DFT results

TaMo2ReS8 (space group Imm2)
functional: r2SCAN+rVV10
calculated widest gap near the Fermi level: 0.811 eV
calculated gap between filled and empty levels: 0.811 eV

delta′-Ti2N (space group I41/amd), neutral Vac_Ti, supercell of 30 atoms
functional: DFT (PBEsol)
density of states within about 0.4 eV of the Fermi level: 0.579 states/eV per atom